Simulation summary

[rev-vdW-DF2] (101) surface of α-cristobalite SiO₂ with 4.9 Q³ silanols/nm², band of the Si-O stretch of O bonded to Hf and Si (mixed with the Hf-O stretch of O bonded to Hf and Si; one mode per cell) at the reacting site before the step Hf-O-H* + InMe3 → Hf-O-InMe2* + CH4 (earlier: HfCl4 binds at O-H and loses Cl as HCl, then H2O replaces the grafted group's Cl with OH, releasing HCl (three times)), 1.6 nm² surface cell: average length of the stretching bonds = 1.621 Å
[G0W0@ωB97X-D3(BJ)//ωB97X-D3(BJ)] gaseous InMe(SH), name: methyl(sulfanyl)indium (remark: not checked against measurements): BE of occupied level 7 (levels counted from the highest, degeneracies grouped) = 13.7 eV, BE of occupied level 8 (levels counted from the highest, degeneracies grouped) = 13.9 eV, BE of occupied level 9 (levels counted from the highest, degeneracies grouped) = 14.2 eV, BE of occupied level 10 (levels counted from the highest, degeneracies grouped) = 14.2 eV, BE of occupied level 11 (levels counted from the highest, degeneracies grouped) = 21.6 eV, BE of occupied level 12 (levels counted from the highest, degeneracies grouped) = 21.8 eV
[LAK on r2SCAN geometries] amorphous In-Ga-Zn-O (In:Ga:Zn = 1:1:4), O atom (bonded to 1 In, 1 Ga and 2 Zn; 3.21 Å from the defect) at an O vacancy (charge 0; the missing O was bonded to 1 Ga and 2 Zn; nearest metals Ga at 1.5 Å, Zn at 1.7 Å, Zn at 2.2 Å, Zn at 3.1 Å and Zn at 3.2 Å) (remark: such values missed their lab check; a learned potential made the glass): ¹⁷O QCC (C_Q) = -2.00 MHz
[DFT-r2SCAN] amorphous Ga-Zn-O with Ga:Zn = 5:1, O atom (bonded to 3 Ga; 3.00 Å from the defect) at an O vacancy (charge +2; the missing O was bonded to 3 Ga; nearest metals Ga at 2.1 Å, Ga at 2.6 Å, Ga at 2.7 Å, Ga at 2.9 Å and Ga at 3.8 Å) (remark: such values missed their lab check; a learned potential made the glass; includes a lasting rearrangement of the glass): ¹⁷O QCC (C_Q) = 4.31 MHz, electric field gradient asymmetry parameter = 0.35
[r2SCAN+rVV10] P-3m1 hexagonal La₂O₃ (10-11) film, free-standing, 6 cation layers, 3 H₂O adsorbed per side per 55 Å², (2×1) surface unit cell, indices of the 3.9 × 3.9 × 6.1 Å bulk cell (remark: not checked against measurements): ⟨M–O⟩ bond length of 3-coordinated surface O atoms = 2.28 Å, mean Bader charge of 3-coordinate oxygen at the surface = -1.32 e, ⟨M–O⟩ bond length of 4-coordinated surface O atoms = 2.39 Å, mean Bader charge of 4-coordinate oxygen at the surface = -1.35 e, average bond length d_avg between surface OH and its 2 coordinating cations = 2.58 Å, avg. OH Bader charge (at the surface, bound to 2 cations) = -0.77 e
[r2SCAN+rVV10 on rescaled rev-vdW-DF2 geometries] outward O diffusion at the N-terminated (10-11) surface of ε-TaN, least strongly bound atom of the O adlayer (4.8 nm⁻², 4 per cell), from its lowest-energy site within 2.15 Å below the surface to its lowest-energy adsorption site, other adatoms remaining on the surface (remark: not checked against measurements; metastable, as a structure with another adatom moved lies lower; the saddle leads to a state with a displaced host atom; the saddle leads to a state with another adatom moved; not the effective barrier, as the route passes a lower minimum that would trap the atom): energy of the saddle point relative to the starting site, without zero-point energy = 1.72 eV
[ωB97M-V//ωB97X-D3(BJ)] gas-phase dissociative ionization e⁻ + Pt(CO)3(CNMe) → Pt(CO)2(CNMe)⁺ + CO + 2 e⁻, CNMe: methyl isocyanide (remark: not checked against measurements; far from the other functionals): thermodynamic threshold (T = 0 K) = 7.89 eV
[DFT-r2SCAN] Re diffusion along the Σ9 (114)[1-10] symmetric tilt grain boundary in bcc Mo (remark: this method missed its lab check): [1-10] diffusion activation energy, migration plus any defect formation = 2.65 eV, [22-1] diffusion activation energy, migration plus any defect formation = 2.84 eV, change in diffusion activation energy from bulk to boundary (direction of lowest activation energy) = -1.92 eV, activation energy in the easiest direction minus the bulk value, plus the segregation energy = -2.47 eV